DFT results

* Cu2PI (R-3m): PET-OMat-S (machine-learned potential) G_Hill 19.87 GPa, Young's modulus (Voigt–Reuss–Hill average) 53.73 GPa, elastic constant C11 109.9 GPa, elastic constant C12 49.45 GPa, elastic constant C13 45.18 GPa, elastic constant C33 66.30 GPa
* GeIrNiSi (Pm, No. 6): PET-OMat-S (machine-learned potential) G_Hill 72.20 GPa, Young's modulus (Voigt–Reuss–Hill average) 189.0 GPa